Computed values

Task: estimate the harmonic transition-state theory on optB88-vdW//rev-vdW-DF2 result for the reaction SiBrCl3* → SiBrCl2* + Cl* on Si-terminated tetragonal WSi2(112) (remark: the same calculation in rev-vdW-DF2 missed its lab check on barriers; a lower path, on which other bonds change too, may exist).
Answer: log₁₀ of the forward rate constant k$_{f}$ (s⁻¹) at 200 °C 5.9, log₁₀ of the forward rate constant k$_{f}$ (s⁻¹) at 300 °C 7.3, log₁₀ of the forward rate constant k$_{f}$ (s⁻¹) at 400 °C 8.2, lg(k$_{rev}$/s⁻¹) at 300 °C, site-normalised, unit coverages -6.4 and log₁₀ of the surface reaction probability per collision from the gas phase at 300 °C -4.8

Task: estimate the harmonic transition-state theory on RPBE//rev-vdW-DF2 result for the reaction Mo((CH3)3CN)2(N(CH3)2)2* → Mo((CH3)3CN)2(CH3NCH2)(N(CH3)2)* + H* on Mo(321) (remark: only an estimate, as no saddle converged; further bonds break past the saddle).
Answer: log₁₀ of the forward rate constant k$_{f}$ (s⁻¹) at 200 °C 4.1, log₁₀ of the forward rate constant k$_{f}$ (s⁻¹) at 300 °C 5.5, log₁₀ of the forward rate constant k$_{f}$ (s⁻¹) at 400 °C 6.6, lg(k$_{rev}$/s⁻¹) at 300 °C, site-normalised, unit coverages -4.0 and log₁₀ of the surface reaction probability per collision from the gas phase at 300 °C -10.7

Q: What does harmonic transition-state theory on r2SCAN+rVV10//rev-vdW-DF2 give for the C6* ring-to-chain transformation on the Al-terminated (100) surface of RuAl (chain-C6: a chain of bare carbon atoms, ring-C6: a ring of bare carbon atoms) (remark: the same calculation in rev-vdW-DF2 missed its lab check on barriers)?
A: The log₁₀ of the forward rate constant k$_{f}$ (s⁻¹) at 200 °C is 7.2, the log₁₀ of the forward rate constant k$_{f}$ (s⁻¹) at 300 °C is 8.3, the log₁₀ of the forward rate constant k$_{f}$ (s⁻¹) at 400 °C is 9.0 and the log10(k$_{rev}$/s⁻¹) at 300 °C is -7.1.

Task: estimate the harmonic transition-state theory on r2SCAN+rVV10//rev-vdW-DF2 result for Ru(cyclo[C(CH$_{2}$CH$_{2}$)CHCHCHCHCH])(chd)* → Ru(chd)* + cyclo[C(CH$_{2}$CH$_{2}$)CHCHCHCHCH]* on Ru(10$\bar{1}$5) (chd: 1,3-cyclohexadiene) (remark: the same calculation in rev-vdW-DF2 missed its lab check on barriers; a bond is so stretched that an adsorbate may be little more than its pieces; no saddle, and the path may rise further).
Answer: log₁₀ of the forward rate constant k$_{f}$ (s⁻¹) at 200 °C 12.1, log₁₀ of the forward rate constant k$_{f}$ (s⁻¹) at 300 °C 12.1 and log₁₀ of the forward rate constant k$_{f}$ (s⁻¹) at 400 °C 12.1

Q: What does harmonic transition-state theory on r2SCAN+rVV10//rev-vdW-DF2 give for the step TaBr$_{2}$* + H* → TaBr* + HBr* on TaSi$_{2}$(10$\bar{1}$2) with Si termination (remark: the same calculation in rev-vdW-DF2 missed its lab check on barriers)?
A: The log10(k$_{f}$/s⁻¹) at 200 °C, per site at unit coverages is -4.1, the log10(k$_{f}$/s⁻¹) at 300 °C, per site at unit coverages is -1.1, the log10(k$_{f}$/s⁻¹) at 400 °C, per site at unit coverages is 1.0 and the lg(k$_{rev}$/s⁻¹) at 300 °C, site-normalised, unit coverages is 11.6.

Task: estimate the harmonic transition-state theory on optB88-vdW//rev-vdW-DF2 result for the reaction CH$_{3}$CH(CH$_{3}$)CH$_{3}$(a) → CH$_{3}$CH(CH$_{2}$)CH$_{3}$(a) + H(a) on Al-terminated γ-TiAl(110) (remark: the same calculation in rev-vdW-DF2 missed its lab check on barriers).
Answer: log₁₀ of the forward rate constant k$_{f}$ (s⁻¹) at 200 °C -3.6, log₁₀ of the forward rate constant k$_{f}$ (s⁻¹) at 300 °C -0.9, log₁₀ of the forward rate constant k$_{f}$ (s⁻¹) at 400 °C 1.1 and log₁₀ of the surface reaction probability per collision from the gas phase at 300 °C -12.6

Task: estimate the harmonic transition-state theory on rev-vdW-DF2 result for cyclo[CCCHCHCHCH]* + * → cyclo[CCCCHCHCH]* + H* over Ir(211) (remark: this method missed its lab check on barriers).
Answer: log₁₀ of the forward rate constant k$_{f}$ (s⁻¹) at 200 °C 3.7, log₁₀ of the forward rate constant k$_{f}$ (s⁻¹) at 300 °C 5.4, log₁₀ of the forward rate constant k$_{f}$ (s⁻¹) at 400 °C 6.6 and lg(k$_{rev}$/s⁻¹) at 300 °C, site-normalised, unit coverages 2.5

Task: estimate the harmonic transition-state theory on rev-vdW-DF2 result for CH$_{2}$CH$_{2}$OH(ads) → CH$_{2}$CHOH(ads) + H(ads) on the Pt(111) surface (remark: this method missed its lab check on barriers).
Answer: log₁₀ of the forward rate constant k$_{f}$ (s⁻¹) at 200 °C 10.2, log₁₀ of the forward rate constant k$_{f}$ (s⁻¹) at 300 °C 10.8, log₁₀ of the forward rate constant k$_{f}$ (s⁻¹) at 400 °C 11.2 and lg(k$_{rev}$/s⁻¹) at 300 °C, site-normalised, unit coverages 6.0

Q: What does harmonic transition-state theory on rev-vdW-DF2 give for the reaction BHN(C(CH3)(NCH3))(CH3)* → Me-amd* + BH* on Cu(111) (Me-amd: N,N'-dimethylacetamidinate) (remark: this method missed its lab check on barriers)?
A: The log₁₀ of the forward rate constant k$_{f}$ (s⁻¹) at 200 °C is 1.6, the log₁₀ of the forward rate constant k$_{f}$ (s⁻¹) at 300 °C is 3.6, the log₁₀ of the forward rate constant k$_{f}$ (s⁻¹) at 400 °C is 5.1 and the lg(k$_{rev}$/s⁻¹) at 300 °C, site-normalised, unit coverages is 10.2.

Task: estimate the harmonic transition-state theory on r2SCAN+rVV10//rev-vdW-DF2 result for the reaction SiCl3OH* → SiCl3* + OH* on Ru/Si-terminated CsCl-type RuSi(110) (remark: the same calculation in rev-vdW-DF2 missed its lab check on barriers; DFT didn't follow the whole path).
Answer: log₁₀ of the forward rate constant k$_{f}$ (s⁻¹) at 200 °C 3.6, log₁₀ of the forward rate constant k$_{f}$ (s⁻¹) at 300 °C 5.2, log₁₀ of the forward rate constant k$_{f}$ (s⁻¹) at 400 °C 6.3, lg(k$_{rev}$/s⁻¹) at 300 °C, site-normalised, unit coverages 2.7 and log₁₀ of the surface reaction probability per collision from the gas phase at 300 °C -6.0

Q: What does harmonic transition-state theory on optB88-vdW//rev-vdW-DF2 give for CHCO* → CHC* + O* on Rh(111) with 6.0 × 10¹⁴ O atoms/cm² present beforehand (slab area 1.01 × 10⁻¹⁴ cm² per cell) (remark: the same calculation in rev-vdW-DF2 missed its lab check on clean surfaces' barriers; the barrier may be too high, as the path starts above the reactants' lowest state; the layer rearranges into a higher form than its reference, and a lower one may exist)?
A: The log₁₀ of the forward rate constant k$_{f}$ (s⁻¹) at 200 °C is -14.4, the log₁₀ of the forward rate constant k$_{f}$ (s⁻¹) at 300 °C is -9.7, the log₁₀ of the forward rate constant k$_{f}$ (s⁻¹) at 400 °C is -6.4 and the lg(k$_{rev}$/s⁻¹) at 300 °C, site-normalised, unit coverages is 0.6.

Task: estimate the harmonic transition-state theory on optB88-vdW//rev-vdW-DF2 result for WHCl$_{5}$(ads) → WCl$_{5}$(ads) + H(ads) on the W(110) surface (remark: the same calculation in rev-vdW-DF2 missed its lab check on barriers; a pose with a barely broken bond is lower; the saddle is mainly another motion than the bond's breaking).
Answer: log₁₀ of the forward rate constant k$_{f}$ (s⁻¹) at 200 °C 13.0, log₁₀ of the forward rate constant k$_{f}$ (s⁻¹) at 300 °C 13.0 and log₁₀ of the forward rate constant k$_{f}$ (s⁻¹) at 400 °C 13.0

Task: estimate the harmonic transition-state theory on r2SCAN+rVV10//rev-vdW-DF2 result for the reaction Ni(CH2CHCH2)(Cp)* → Ni(Cp)* + CH2CHCH2* on Al/Ni-terminated NiAl(110) (remark: the same calculation in rev-vdW-DF2 missed its lab check on barriers; DFT didn't follow the whole path).
Answer: log₁₀ of the forward rate constant k$_{f}$ (s⁻¹) at 200 °C 0.0, log₁₀ of the forward rate constant k$_{f}$ (s⁻¹) at 300 °C 2.1, log₁₀ of the forward rate constant k$_{f}$ (s⁻¹) at 400 °C 3.5, lg(k$_{rev}$/s⁻¹) at 300 °C, site-normalised, unit coverages -10.3 and log₁₀ of the surface reaction probability per collision from the gas phase at 300 °C -9.1

Task: estimate the harmonic transition-state theory on rev-vdW-DF2 result for the reaction cyclo[C(CHCH2)CHCHCHCH]* + O* → cyclo[C(CHCH)CHCHCHCH]* + OH* on Ni(111) (remark: this method missed its lab check on barriers).
Answer: log10(k$_{f}$/s⁻¹) at 200 °C, per site at unit coverages 1.4, log10(k$_{f}$/s⁻¹) at 300 °C, per site at unit coverages 3.5, log10(k$_{f}$/s⁻¹) at 400 °C, per site at unit coverages 4.9 and lg(k$_{rev}$/s⁻¹) at 300 °C, site-normalised, unit coverages 5.1

Task: estimate the harmonic transition-state theory on rev-vdW-DF2 result for CH$_{3}$CCH(ads) → CH$_{3}$CC(ads) + H(ads) on the Co(0001) surface (remark: this method missed its lab check on barriers).
Answer: log₁₀ of the forward rate constant k$_{f}$ (s⁻¹) at 200 °C 5.2, log₁₀ of the forward rate constant k$_{f}$ (s⁻¹) at 300 °C 6.7, log₁₀ of the forward rate constant k$_{f}$ (s⁻¹) at 400 °C 7.8, lg(k$_{rev}$/s⁻¹) at 300 °C, site-normalised, unit coverages 7.7 and log₁₀ of the surface reaction probability per collision from the gas phase at 300 °C 0.0

Task: estimate the harmonic transition-state theory on r2SCAN+rVV10//rev-vdW-DF2 result for the breakup of surface-bound CH$_{3}$NCH into surface-bound CH$_{3}$NC and H fragments on (021)-oriented, Si-terminated C49 TiSi$_{2}$ (crystal axes chosen so that a < c < b) (remark: the same calculation in rev-vdW-DF2 missed its lab check on barriers).
Answer: log₁₀ of the forward rate constant k$_{f}$ (s⁻¹) at 200 °C 5.9, log₁₀ of the forward rate constant k$_{f}$ (s⁻¹) at 300 °C 7.1, log₁₀ of the forward rate constant k$_{f}$ (s⁻¹) at 400 °C 7.9 and lg(k$_{rev}$/s⁻¹) at 300 °C, site-normalised, unit coverages 8.9